DFT results

Within PBEsol ΔSCF on r²SCAN+rVV10 geometries, a surface Ta atom (bonded to 10 Ta, and to N of the adsorbate; 0.3 Å above the adsorbate-free surface's top heavy atom) beside intact adsorbed SiMe3(NMe2) on bare Ta(110) surface (coverage 0.81 per nm²) (remark: its lab check passed, but had no case like this) is found to have a BE(Ta 4f7/2) relative to the Fermi edge with single-line experimental calibration of 22.28 eV and a Ta 4f7/2 chemical shift referenced to the substrate's own Ta 4f7/2 line of 0.71 eV.